{"formula": "Au2In2Sn(10-11) slab", "sg": "P-3m1", "case": "film thickness 10.1 Å", "xc": "rev-vdW-DF2", "work function [eV]": 4.6}
{"formula": "BaCoO6Os", "sg": "P312", "xc": "PBEsol", "G_VRH [GPa]": 39.47, "E_Hill [GPa]": 104.8, "C11 [GPa]": 213.6, "C12 [GPa]": 115.1, "C13 [GPa]": 57.38, "C33 [GPa]": 109.6}
{"formula": "SZn", "sg": "P3m1", "case": "arsenic substitutional on zinc (site 1 of 8), 1-in-24 replacement", "xc": "r²SCAN+rVV10", "computed largest energy gap near the Fermi level [eV]": 1.305, "computed E_LUMO − E_HOMO [eV]": 0.000, "measured": "undoped SZn (phase not stated): band gap 3.67 eV (bulk)"}
{"formula": "ThAu2In", "sg": "Fm-3m", "case": "(110) surface, 7.5 Å film", "xc": "PBEsol", "surface energy [J m-2]": 1.2}
{"formula": "CoGa5", "sg": "I4/mcm", "case": "neutral gallium vacancy (9-fold site), 24-atom supercell, Co-rich conditions", "xc": "r²SCAN+rVV10", "E_form [eV]": 0.5}
{"formula": "tetragonal SrTiO3", "sg": "I4/mcm", "case": "Mg substituting for Ti, 1 in 8", "xc": "GAM", "energy of substitution [eV]": 5.1}
{"formula": "Hf2Nb2S10Zr", "sg": "P3m1", "case": "neutral sulfur vacancy (site 6 of 10), 45-atom supercell, referenced to the pure elements", "xc": "rVV10", "E_form [eV]": 3.5}
{"formula": "Mg3PtPd", "sg": "Cmcm", "case": "(110) surface, 8.8 Å film", "xc": "r²SCAN+SOC", "remark": "doubtful: it includes the strain energy of another functional's geometry", "surface energy [J m-2]": 1.2}